DFT results

| Compound | Symmetry | System | Method | Result |
|---|---|---|---|---|
| Hf2Cd | I4/mmm | (001) surface, 13.7 Å film | DFT-PBE | work function 4.18 eV |
| Ge5Si3Sn2 | Imm2, orthorhombic | - | DFT-r2SCAN | average volume per atom 24.0 Å^3/atom |